IKO6Sn [P312] / DFT-r2SCAN / I 5p orbital occupancy per atom: 1.5 / barycentre of the filled part of the I 5p band referenced to the valence band edge E_v: -5.55 eV / O 2p orbital occupancy per atom: 5.0 / barycentre of the filled part of the O 2p band referenced to the valence band edge E_v: -1.91 eV
Al3BaPt [I4mm] / DFT-r2SCAN / ratio of absorption cross-section to particle volume for a small sphere suspended in water at wavelengths of 400 to 700 nm: 23 μm²/μm³ / ratio of absorption cross-section to particle volume for a small sphere suspended in water at wavelengths of 700 to 1350 nm: 4.4 μm²/μm³
Ca2CrHfO6 [P21/c] / r²SCAN+U / stiffness matrix element C11: 297 GPa / stiffness matrix element C12: 139 GPa / stiffness matrix element C13: 104 GPa / stiffness matrix element C22: 316 GPa / stiffness matrix element C23: 99.3 GPa / stiffness matrix element C33: 351 GPa
Au8Mg2Sc [C2/m] / DFT-r2SCAN / EFG tensor eigenvalue V_zz for Sc: -0.56 ×10²¹ V/m² / (V_xx − V_yy)/V_zz at the Sc site: 0.21 / Sc quadrupolar coupling magnitude: 3.00 MHz / highest ν_NQR(Sc): 0.641 MHz / EFG tensor eigenvalue V_zz for Mg: 0.49 ×10²¹ V/m² / (V_xx − V_yy)/V_zz at the Mg site: 0.26
TaPt6Zn [P4/mmm] / DFT-r2SCAN / worst-axis ρ_0λ: 18.5 ×10⁻¹⁶ Ω m²
Sr2RhAu3Sn4 [P-4m2] / DFT-r2SCAN / mean atoms-in-molecules (AIM) basin volume for Sr: 20.1 Å^3 / mean atoms-in-molecules (AIM) basin volume for Rh: 24.0 Å^3 / mean atoms-in-molecules (AIM) basin volume for Au: 28.3 Å^3 / mean atoms-in-molecules (AIM) basin volume for Sn: 23.9 Å^3
Ca3MgSr [Pm-3m] / DFT-r2SCAN / mean atoms-in-molecules (AIM) basin volume for Sr: 31.3 Å^3 / mean atoms-in-molecules (AIM) basin volume for Ca: 31.1 Å^3 / mean atoms-in-molecules (AIM) basin volume for Mg: 80.9 Å^3
FeMg2O6Sb [P21/m] / DFT-HSE06 / theoretical minimum direct band gap: 3.81 eV / theoretical energy gap including spin-orbit interaction: 3.80 eV
Ba3Ga4Ru4 [I-43m] / DFT-r2SCAN / R(450 nm): 45 % / R(550 nm): 41 % / R(633 nm): 52 % / R(650 nm): 54 %
C5H9NO4 [Ibam] / r²SCAN+rVV10 / electron DOS effective mass: 9.9 m_e / electron effective density of states (Nc) at 300 K: 7.8e+20 cm⁻³ / energy offset of the second conduction band from the first: 0.00 eV / m_h: 11 m_e / hole DOS mass m_dh: 16 m_e / valence band effective density of states N_v at 300 K: 1.5e+21 cm⁻³
BPtRh2Sc [P4/mmm] / DFT-r2SCAN / density of states at the Fermi level: 0.039 per eV per atom
Ca2GeRh4Sb3 [P-4m2] / DFT-r2SCAN / ε_2^inter(3 eV): 6.7 / ε_2^inter(5 eV): 6.5
CoSbSn [F-43m] / DFT-r2SCAN / bulk modulus K: 105 GPa
weberite-type F7GaNa2Ni / DFT-HSE06 / maximum absolute local magnetic moment on Ni (atomic-sphere integration): 1.75 μB
C20H20Cl14Hg3N4 [P-1] / r²SCAN+rVV10 / C 2p orbital occupancy per atom: 2.7 / barycentre of the filled part of the C 2p band referenced to the valence band edge E_v: -5.35 eV / Cl 3p orbital occupancy per atom: 5.5 / barycentre of the filled part of the Cl 3p band referenced to the valence band edge E_v: -1.57 eV
Ti5Ga [P-62m] / DFT-r2SCAN / volume: 16.7 Å^3/atom
Cd3Cl8Cu [C2/m] / r²SCAN+rVV10 / volume: 23.7 Å^3/atom
C13H18Cl2FeN4O [P1] / r²SCAN+rVV10 / site-projected magnetic moment of Fe: 3.41 μB / site-projected magnetic moment of O: 0.04 μB
LaPdPt [Cmcm] / DFT-r2SCAN / volume: 21.0 Å^3/atom
Li2TlRhF6 [C2/c] / DFT-r2SCAN / theoretical bandgap energy: 2.45 eV
MoS4Se2Ta2 [P3m1] / DFT-HSE06 / maximum absolute local magnetic moment on Ta (atomic-sphere integration): 0.38 μB
Sc3ZrN3 [I-43m] / DFT-r2SCAN / color coordinate L*: 65 / CIELAB a* (+ red, − green): 7 / color parameter b*: 9 / CIE 1976 a,b chroma: 11
InPdZnZr [F-43m] / DFT-r2SCAN / formation energy per atom: -0.51 eV per atom
NiRh4Pt5 [Pmmm] / DFT-r2SCAN / absolute local spin moment on Ni including SOC: 0.97 μB
InO6ScTe [P312] / DFT-r2SCAN / average QTAIM charge of Sc: 2.20 e / average QTAIM charge of In: 1.99 e / average QTAIM charge of Te: 3.43 e / average QTAIM charge of O: -1.27 e
In2LaSr [P4/mmm] / DFT-r2SCAN / ε_2^inter(3 eV): 7.3 / ε_2^inter(5 eV): 3.3
Ca2MnN4Tc [Pmmn] / DFT-r2SCAN / magnetic moment per atom: 0.00 μ_B/atom
Bi4Fe4O15SrTi [Cm] / r²SCAN+U shifted to the HSE06 gap / threshold energy for direct absorption of 1 per micrometer: 3.85 eV / theoretical absorption edge offset above E_g: 0.31 eV / threshold energy for direct absorption of 10 per micrometer: 4.00 eV / absorption coefficient at 589 nm from direct transitions: 0.00 per μm / ideal solar conversion efficiency of a 0.5 micron thick PV cell without phonon-assisted absorption: 0.2 %
AlAuNbNi [P4mm] / DFT-r2SCAN / formation energy per atom: -0.35 eV per atom
AcAsCoO6 [C2] / r²SCAN+U / electron mass in a direction 3° away from the perpendicular to the b–c plane: 8.3 m_e / electron effective mass at 3° from the c axis: 34 m_e / electron mass parallel to the b-axis: 44 m_e
B8O [Cm] / r²SCAN shifted to the HSE06 gap / static index of refraction (electronic only): 2.49 / ε_inf: 6.22 / n(589 nm): 2.58 / long-wavelength refractive-index anisotropy: 0.011 / Δn at 589 nm: 0.014 / Abbe number (ν_d): 25
MoTiZn2 [P4/mmm] / DFT-r2SCAN / NN Ti–Mo separation: 2.65 Å / smallest zinc–zinc separation d_min: 2.65 Å